Within HSE06 hybrid DFT, ordered In0.6Al0.4As (I-4m2, #119) is found to have a calculated E_gap of 1.13 eV.